Calculated properties

Formula; Symmetry; Theory; Result
orthorhombic Mg5SnY6; No. 65; r2SCAN meta-GGA; "reflectance at a wavelength of 450 nm 53 %; reflectance at a wavelength of 550 nm 53 %; reflectance at a wavelength of 633 nm 55 %; reflectance at a wavelength of 650 nm 56 %"
trigonal Se2Ta2Te4W; No. 156; r2SCAN+rVV10; "log-log slope of magnetic moment versus volume 0.90; inverse volume compressibility 30.1 GPa"
monoclinic MoSb4V; No. 8; r2SCAN meta-GGA; "shortest V–Sb bond length 2.73 Å; shortest Mo–Sb bond length 2.76 Å"
monoclinic IrMg2NiO6; No. 14; r2SCAN+U; theoretical E_gap 0.00 eV
triclinic Cr2F12Mg; No. 2; r2SCAN+U+rVV10 shifted to the HSE06 gap; "direct absorption edge (α = 1 μm⁻¹) 2.85 eV; theoretical onset–gap separation (E_onset − E_gap) 0.09 eV; direct absorption edge (α = 10 μm⁻¹) 4.42 eV; direct absorption coefficient at 589 nm 0.00 per μm; ideal solar cell efficiency η (thickness L = 0.5 μm, direct absorption) 4.4 %"
hexagonal Co5Fe; No. 189; r2SCAN meta-GGA; "plasma frequency 6.41 eV; RMS Fermi velocity 3.85 ×10⁵ m/s; λ × ρ0 7.20 ×10⁻¹⁶ Ω m²; minimum plasma frequency 6.39 eV; maximum plasma energy ħω_p 6.46 eV; ρ0λ along the best axis 5.71 ×10⁻¹⁶ Ω m²"
monoclinic In2LaSb4Sr2; No. 12; r2SCAN+rVV10; "electron occupation of the 5d subshell per lanthanum atom 2.1; electron occupation of the 4f subshell per lanthanum atom 0.2; barycentre of the filled part of the La 4f band referenced to the Fermi energy -1.73 eV; electron occupation of the 5s subshell per indium atom 1.2; barycentre of the filled part of the In 5s band referenced to the Fermi energy -6.14 eV; electron occupation of the 5p subshell per indium atom 1.8"
orthorhombic HfNbZr6; No. 38; r2SCAN meta-GGA; "ε2^inter(0.5 eV) 101; ε2^inter(0.75 eV) 68; ε2^inter(1 eV) 54; ε2^inter(1.25 eV) 50; ε2^inter(1.5 eV) 39; ε2^inter(2 eV) 24"